DFT results

compound; symmetry; system; theory; remark; result
Ru4IrNiAl6 intermetallic; P4mm; -; LDA; -; density of states within about 0.4 eV of the Fermi energy 0.537 states/eV per atom
RhPt6Au intermetallic; P4/mmm; neutral Au vacancy defect (VAu), 32-atom supercell; r²SCAN; -; density of states within about 0.4 eV of the Fermi energy 1.419 states/eV per atom
Zr3Pd2Zn intermetallic; P4mm; -; GGA-PBEsol; -; density of states within about 0.4 eV of the Fermi energy 0.804 states/eV per atom
cobalt selenide CoSe; P-3m1; P dopant on a Se site (PSe), on 1 of 18 sublattice sites; r2SCAN+rVV10+SOC; -; density of states within about 0.4 eV of the Fermi energy 0.920 states/eV per atom
LaPdIn intermetallic; P31m; neutral La vacancy defect (VLa), 27-atom supercell; r²SCAN; -; density of states within about 0.4 eV of the Fermi energy 0.669 states/eV per atom
tin mercury selenide Sn5HgSe6; C2/m; Ag dopant on a Sn site (AgSn) (site 1 of 3), on 1 of 15 sublattice sites; GGA-PBEsol; -; density of states within about 0.4 eV of the Fermi energy 0.303 states/eV per atom
cubic Ti2C; -; B dopant on a C site (BC), dopant: B, 25%; HSE; -; density of states within about 0.4 eV of the Fermi energy 0.418 states/eV per atom
nickel cobalt oxide NiCo2O4; Imma; -; GGA-PBEsol; doubtful; "density of states within about 0.4 eV of the Fermi energy 0.494 states/eV per atom; spin polarisation in the vicinity of the Fermi level -63.68 %; maximum local spin moment 2.222 μB"
Ti3NbMn4 intermetallic; Pmmm; Cd dopant on a Mn site (CdMn) (next to 4 Nb and 4 Ti), dopant: Cd, 25%; WC; doubtful: the average over energy may be far from the value at the Fermi level itself, and can even change the other way; density of states within about 0.4 eV of the Fermi energy 0.869 states/eV per atom
zirconium molybdenum silicide Zr3MoSi2; Pmc21; Cr dopant on a Mo site (CrMo), on 1 of 4 sublattice sites; GGA-PBEsol; -; "density of states within about 0.4 eV of the Fermi energy 0.735 states/eV per atom; spin polarisation in the vicinity of the Fermi level -2.64 %; net spin magnetic moment per cell 0.566 μB; maximum local spin moment 1.281 μB"
Sr2PdGa10 intermetallic; I4/mmm; Na dopant on a Sr site (NaSr), on 1 of 4 sublattice sites; GGA-PBEsol; doubtful: it relaxed to a cell whose proportions differ from the given one's by over 8%; density of states within about 0.4 eV of the Fermi energy 0.286 states/eV per atom
A15 V3Ge; Pm-3n; Cr dopant on a vanadium site (Cr_V), on 1 of 24 sublattice sites; BEEF-vdW; -; density of states within about 0.4 eV of the Fermi energy 1.271 states/eV per atom
Nb3Fe7CoAl intermetallic; P3m1; -; r2SCAN+rVV10; not the ground state; "density of states within about 0.4 eV of the Fermi energy 0.785 states/eV per atom; spin polarisation in the vicinity of the Fermi level 19.02 %; maximum local spin moment 2.563 μB"
MoRu5Co intermetallic; P3m1; Cu dopant on a Ru site (CuRu) (site 4 of 10), dopant: Cu, 3.33%; N12; doubtful: the cells may be in different spin or electronic states, so their differences needn't come from the stated change; "density of states within about 0.4 eV of the Fermi energy 1.048 states/eV per atom; spin polarisation in the vicinity of the Fermi level -0.28 %; net spin magnetic moment per cell 2.458 μB; maximum local spin moment 0.974 μB"
Sc3Ir2Co intermetallic; P-3m1; neutral Ir vacancy defect (VIr) (site 2 of 3), 36-atom supercell; r2SCAN+rVV10; -; "density of states within about 0.4 eV of the Fermi energy 0.433 states/eV per atom; spin polarisation in the vicinity of the Fermi level -4.63 %; net spin magnetic moment per cell 2.921 μB; maximum local spin moment 1.358 μB"
titanium niobium nickel germanide Ti4NbNi3Ge4; Pm; -; r²SCAN; -; density of states within about 0.4 eV of the Fermi energy 0.668 states/eV per atom